First-principles data

HfZrO4 (Cmmm), Rh on Zr's site; HSE06 hybrid DFT (remark: less sure for a partly filled d or f shell; the host's gap may be too narrow); trap level E_t − E_v (2-/3-): 4.47 eV; trap depth E_c − E_t (2-/3-): 0.89 eV
Zn2SnO4 (P4122), interstitial H; DD-RSH-CAM + a hydrogenic model with r2SCAN's band mass (remark: a lower state may be missing; the host's gap may be too wide; this method missed its lab check); trap level E_t − E_v (+/0): 4.75 eV; trap depth E_c − E_t (+/0): 0.03 eV